RPBE//rev-vdW-DF2 gives the reaction MoOI2* → MoI2* + O* on Mo(110) (remark: the saddle has no imaginary mode on a rigid slab) a barrier height from the adsorbed reactant to the transition state of 0.10 eV. optB88-vdW//rev-vdW-DF2 predicts that SiCH3(ads) → CH3(ads) + Si(ads) on the Ru(0001) surface (remark: the same calculation in rev-vdW-DF2 missed its lab check) has a barrier height from the adsorbed reactant to the transition state of 1.15 eV. rev-vdW-DF2 predicts that AlF3(a) → AlF2(a) + F(a) on RhAl(110)-Al/Rh (remark: this method missed its lab check) has a barrier height from the adsorbed reactant to the transition state of 0.66 eV and a transition-state energy relative to the gas-phase reactant of -1.36 eV. optB88-vdW//rev-vdW-DF2 gives splitting of chemisorbed TaHI4 into adsorbed TaI4 and a hydrogen adatom on Al-terminated Al3Ta(110) (remark: the same calculation in rev-vdW-DF2 missed its lab check) a barrier height from the adsorbed reactant to the transition state of 0.50 eV. r2SCAN+rVV10//rev-vdW-DF2 gives CH3N(C)CH2CH2NCH2(a) → CH3N(C)CH2CH2NCH(a) + H(a) on NiAl(110)-Al/Ni (remark: the same calculation in rev-vdW-DF2 missed its lab check) a barrier height from the adsorbed reactant to the transition state of 0.47 eV. r2SCAN+rVV10//rev-vdW-DF2 predicts that SiF2I2(a) → SiF2I(a) + I(a) on NiSi(111)-Ni/Si (remark: the same calculation in rev-vdW-DF2 missed its lab check) has a barrier height from the adsorbed reactant to the transition state of 0.31 eV and a transition-state energy relative to the gas-phase reactant of -0.32 eV. RPBE//rev-vdW-DF2 gives the MoSi2(10-11) surface reaction SiBr3N(CH3)2* → SiBr2N(CH3)2* + Br* (hexagonal crystal structure, Si-terminated slab) (remark: the saddle is mainly another motion than the bond's breaking; the reactant is unbound in this method, so this means little) a barrier height from the adsorbed reactant to the transition state of 0.96 eV. optB88-vdW//rev-vdW-DF2 gives CH2CHC(ads) → CHCHC(ads) + H(ads) on the Rh(211) surface (remark: the same calculation in rev-vdW-DF2 missed its lab check) a barrier height from the adsorbed reactant to the transition state of 0.38 eV.